Compound; System; Theory; Remark; Result
hydroxylated monoclinic HfO2(-111), with 2.3 terminal OH and 2.3 bridging OH per nm², after adding 6.1 HF per nm²; one impact of a neutral 25 eV Ar atom, polar angle 0°, aim 0.1 Å from highest Hf, trajectory clearing an H at 0.9 Å above the top by 1.56 Å and an H at 0.8 Å above the top by 1.62 Å, T_slab = 0 K; r2SCAN molecular dynamics; one trajectory, not a mean; "greatest depth of the Ar (below the host's highest atom, negative above it) -0.07 Å; closest approach of the projectile to any F atom 1.59 Å; closest approach of the projectile to any H atom 1.80 Å; closest approach of the projectile to any Hf atom 2.88 Å; closest approach of the projectile to any O atom 2.54 Å"
amorphous SiO2 with 1.4 free OH groups per square nanometre; reaction Si* + 2 Al(CH3)3(g) → [2 Al in Si's place, with 2 CH3 adsorbed]* + Si(CH3)4(g) at a top Si atom (originally bonded to 4 O), 1.45 nm² surface cell; HSE06-D3(BJ)//r2SCAN+rVV10; "not checked against measurements; a state may be metastable; another Si also takes a fifth neighbour, which the equation doesn't show; one patch of a glass that a learned potential made; the site is in a strained three-membered ring; the surface is metastable, as it has a lower form"; reaction energy of the conversion -5.12 eV
C2H4 adsorbed on Al/Ru-terminated RuAl(110); -; r2SCAN+rVV10//rev-vdW-DF2; "the same calculation in rev-vdW-DF2 missed its lab check; the slab's lower magnetic state isn't used"; "adsorption energy (negative if bound) -1.56 eV; formation energy (against CH4(g) and H2(g)) 1.06 eV"
reaction Mo((CH3)3CNH2)((CH3)3CN)(NH)* → Mo((CH3)3CN)(NH)* + (CH3)3CNH2* on Mo/N-terminated β-Mo2N(001); -; harmonic transition-state theory on RPBE//rev-vdW-DF2; the program warned about an electronic state; log10 of the backward rate constant in s⁻¹ (300 °C, per site at unit coverages) 5.7